DFT results

r²SCAN on r²SCAN+rVV10 geometries run on substrate-free Hf0.5Zr0.5O2 film 5 cation layers thick, cut parallel to the (101) plane of the tetragonal P42/nmc crystal, indexed on a 3.6 × 3.6 × 5.2 Å cell, Hf and Zr in alternate planes, with 4 HF taken up on each face per 45 Å² cell (remark: not checked against measurements; it may have no barrier to the lower form; sensitive to the arrangement of H; only metastable) finished: magnitude of the difference between its faces' vacuum levels = 0.22 eV